Simulation summary

4H-silicon carbide [P6$_{3}$mc, #186], F–Ge complex (F$_\text{C}$–Ge$_\text{Si}$), 4H polytype, charge 0, spin 1/2, on the hexagonal site of Si and the quasi-cubic site of C, about C1 symmetry, nucleus: C with 4 Si at 1.87 to 1.90 Å, 4.41 Å from the atom with the most spin | HSE06 | principal ¹³C hyperfine value (smallest in size): 28.7 MHz | principal ¹³C hyperfine value (middle in size): 28.8 MHz | principal ¹³C hyperfine value (largest in size): 33.5 MHz | core-polarization part of the isotropic ¹³C hyperfine coupling: -0.92 MHz